DFT results

Substitutional nitrogen on the oxygen site adjacent to substitutional magnesium on the aluminum site in sapphire (Al$_2$O$_3$) (charge-state-specific ground-state geometry) was studied in DD-r2SCAN (remark: the supercell may bias an open shell's anisotropy; not checked against measurements), where its biaxial strain coefficient of the formation energy ((001) plane, tensile strain positive) in charge state -1, Fermi energy at the valence-band maximum equals -287 meV/%, its dE_f/dε for uniaxial stress ∥ [100] (ε > 0 in tension, q = -1, E$_F$ = E$_{VBM}$, min. over orientations) equals -113 meV/% and its upper limit over orientations of the formation energy vs. tensile strain slope, uniaxial stress along [100], charge -1, Fermi energy at the valence band edge equals -91 meV/%.
N on O's site next to Sc on Mg's site in MgO [Fm-3m] (in its lowest form at each charge) was studied in r²SCAN (remark: the pair may not be bound; the supercell may bias an open shell's anisotropy; not checked against measurements), where its lowest (most negative or least positive) strain derivative of the formation energy among defect orientations, (001) biaxial tension, charge state +2, Fermi level at the valence band maximum equals -151 meV/%, its (dE_f/dε_∥)_max over orientations, (001) biaxial strain, tension positive, q = +2, E$_F$ = E$_{VBM}$ equals -151 meV/%, its dE_f/dε for uniaxial stress ∥ [110] (ε > 0 in tension, q = +2, E$_F$ = E$_{VBM}$, min. over orientations) equals -72 meV/% and its upper limit over orientations of the formation energy vs. tensile strain slope, uniaxial stress along [110], charge +2, Fermi energy at the valence band edge equals -72 meV/%.
Within HSE06, the oxygen self-interstitial adjacent to substitutional niobium on the hafnium site in monoclinic HfO$_2$ (charge-state-specific ground-state geometry) (remark: the supercell may bias an open shell's anisotropy; not checked against measurements) is found to have a biaxial strain coefficient of the formation energy ((001) plane, tensile strain positive) in charge state -2, Fermi energy at the valence-band maximum of 22 meV/% and a dE_f/dε (uniaxial stress ∥ [100], tensile ε > 0, q = -2, E$_F$ = E$_{VBM}$) of 10 meV/%.
Within DD-r2SCAN, C on Si's site next to Ge on Si's site in beta-Si3N4 [P63/m] (in its lowest form at each charge) (remark: the supercell may bias an open shell's anisotropy; not checked against measurements) is found to have a biaxial strain coefficient of the formation energy ((001) plane, tensile strain positive) in charge state -1, Fermi energy at the valence-band maximum of 148 meV/%, a dE_f/dε for uniaxial stress ∥ [100] (ε > 0 in tension, q = -1, E$_F$ = E$_{VBM}$, min. over orientations) of 20 meV/% and an upper limit over orientations of the formation energy vs. tensile strain slope, uniaxial stress along [100], charge -1, Fermi energy at the valence band edge of 84 meV/%.
Substitutional vanadium on the aluminum site in rhombohedral perovskite AlLaO$_3$ (charge-state-specific ground-state geometry) was studied in DD-r2SCAN (remark: rough, as the host's stress is far from linear; the supercell may bias an open shell's anisotropy; not checked against measurements), where its biaxial strain coefficient of the formation energy ((001) plane, tensile strain positive) in charge state +1, Fermi energy at the valence-band maximum equals -73 meV/%, its dE_f/dε for uniaxial stress ∥ [100] (ε > 0 in tension, q = +1, E$_F$ = E$_{VBM}$, min. over orientations) equals -21 meV/% and its upper limit over orientations of the formation energy vs. tensile strain slope, uniaxial stress along [100], charge +1, Fermi energy at the valence band edge equals -14 meV/%.
Substitutional tin on the silicon site adjacent to substitutional gallium on the silicon site in alpha-quartz O$_2$Si [P3$_2$21] (charge-state-specific ground-state geometry) was studied in r²SCAN (remark: the supercell may bias an open shell's anisotropy; not checked against measurements), where its slope of the defect formation energy versus biaxial strain in the (001) plane (tensile positive) for charge state 0 equals -91 meV/%, its strain derivative of the defect formation energy for uniaxial stress along [100] (tensile strain positive), charge state 0, minimum over defect orientations equals -63 meV/% and its rate of change of the formation energy with uniaxial-stress tensile strain along [100], q = 0, highest value over orientations equals -15 meV/%.
Os on Sn's site in rutile SnO2 [P42/mnm] (in its lowest form at each charge) was studied in HSE06 (remark: the supercell may bias an open shell's anisotropy; not checked against measurements), where its biaxial strain coefficient of the formation energy ((001) plane, tensile strain positive) in charge state +1, Fermi energy at the valence-band maximum equals 74 meV/% and its dE_f/dε (uniaxial stress ∥ [100], tensile ε > 0, q = +1, E$_F$ = E$_{VBM}$) equals 16 meV/%.
Sr on Zr's site next to a vacancy of O in monoclinic ZrO2 [P21/c] (in its lowest form at each charge) was studied in DD-r2SCAN (remark: the supercell may bias an open shell's anisotropy; not checked against measurements), where its biaxial strain coefficient of the formation energy ((001) plane, tensile strain positive) in charge state -1, Fermi energy at the valence-band maximum equals -183 meV/% and its dE_f/dε (uniaxial stress ∥ [100], tensile ε > 0, q = -1, E$_F$ = E$_{VBM}$) equals -70 meV/%.
Within DD-r2SCAN, a hydrogen interstitial adjacent to substitutional yttrium on the hafnium site in HfO$_4$Zr [Pc] (chemically ordered alloy, most stable configuration at every charge state) (remark: the supercell may bias an open shell's anisotropy; not checked against measurements) is found to have a biaxial strain coefficient of the formation energy ((001) plane, tensile strain positive) in charge state +1, Fermi energy at the valence-band maximum of -161 meV/% and a dE_f/dε (uniaxial stress ∥ [100], tensile ε > 0, q = +1, E$_F$ = E$_{VBM}$) of -45 meV/%.
Ni on Hf's site in HfSiO4 [I41/amd] (in its lowest form at each charge) was studied in r²SCAN (remark: the supercell may bias an open shell's anisotropy; not checked against measurements), where its biaxial strain coefficient of the formation energy ((001) plane, tensile strain positive) in charge state -1, Fermi energy at the valence-band maximum equals 89 meV/%, its dE_f/dε for uniaxial stress ∥ [100] (ε > 0 in tension, q = -1, E$_F$ = E$_{VBM}$, min. over orientations) equals 24 meV/% and its upper limit over orientations of the formation energy vs. tensile strain slope, uniaxial stress along [100], charge -1, Fermi energy at the valence band edge equals 61 meV/%.
An oxygen-site vacancy adjacent to substitutional aluminum on the yttrium site in cubic O$_3$Y$_2$ (charge-state-specific ground-state geometry) was studied in HSE06 (remark: the supercell may bias an open shell's anisotropy; not checked against measurements), where its lowest (most negative or least positive) strain derivative of the formation energy among defect orientations, (001) biaxial tension, charge state +1, Fermi level at the valence band maximum equals 122 meV/%, its (dE_f/dε_∥)_max over orientations, (001) biaxial strain, tension positive, q = +1, E$_F$ = E$_{VBM}$ equals 145 meV/%, its dE_f/dε for uniaxial stress ∥ [110] (ε > 0 in tension, q = +1, E$_F$ = E$_{VBM}$, min. over orientations) equals 26 meV/% and its upper limit over orientations of the formation energy vs. tensile strain slope, uniaxial stress along [110], charge +1, Fermi energy at the valence band edge equals 74 meV/%.
Within HSE06, substitutional titanium on the indium site adjacent to substitutional carbon on the oxygen site in bixbyite In$_2$O$_3$ [Ia-3] (charge-state-specific ground-state geometry) (remark: the supercell may bias an open shell's anisotropy; not checked against measurements) is found to have a lowest (most negative or least positive) strain derivative of the formation energy among defect orientations, (001) biaxial tension, charge state +2, Fermi level at the valence band maximum of -63 meV/%, a (dE_f/dε_∥)_max over orientations, (001) biaxial strain, tension positive, q = +2, E$_F$ = E$_{VBM}$ of 81 meV/%, a dE_f/dε for uniaxial stress ∥ [110] (ε > 0 in tension, q = +2, E$_F$ = E$_{VBM}$, min. over orientations) of -28 meV/% and an upper limit over orientations of the formation energy vs. tensile strain slope, uniaxial stress along [110], charge +2, Fermi energy at the valence band edge of 39 meV/%.
Within r²SCAN, substitutional iron on the gallium site adjacent to substitutional carbon on the oxygen site in monoclinic Ga$_2$O$_3$ (charge-state-specific ground-state geometry) (remark: the pair may not be bound; the supercell may bias an open shell's anisotropy; not checked against measurements) is found to have a slope of the defect formation energy versus biaxial strain in the (001) plane (tensile positive) for charge state 0 of -262 meV/% and a strain coefficient of the formation energy for uniaxial stress along [100], tension positive, charge state q = 0 of -113 meV/%.
Zr on La's site next to a vacancy of O in hexagonal La2O3 [P-3m1] (in its lowest form at each charge) was studied in DD-r2SCAN (remark: the supercell may bias an open shell's anisotropy; not checked against measurements), where its biaxial strain coefficient of the formation energy ((001) plane, tensile strain positive) in charge state +2, Fermi energy at the valence-band maximum equals 241 meV/%, its dE_f/dε for uniaxial stress ∥ [100] (ε > 0 in tension, q = +2, E$_F$ = E$_{VBM}$, min. over orientations) equals 46 meV/% and its upper limit over orientations of the formation energy vs. tensile strain slope, uniaxial stress along [100], charge +2, Fermi energy at the valence band edge equals 48 meV/%.
Within DD-r2SCAN, substitutional nitrogen on the oxygen site adjacent to substitutional fluorine on the oxygen site in zircon-type O$_4$SiZr (charge-state-specific ground-state geometry) (remark: the supercell may bias an open shell's anisotropy; not checked against measurements) is found to have a biaxial strain coefficient of the formation energy ((001) plane, tensile strain positive) in charge state +1, Fermi energy at the valence-band maximum of -75 meV/%, a dE_f/dε for uniaxial stress ∥ [100] (ε > 0 in tension, q = +1, E$_F$ = E$_{VBM}$, min. over orientations) of -97 meV/% and an upper limit over orientations of the formation energy vs. tensile strain slope, uniaxial stress along [100], charge +1, Fermi energy at the valence band edge of 26 meV/%.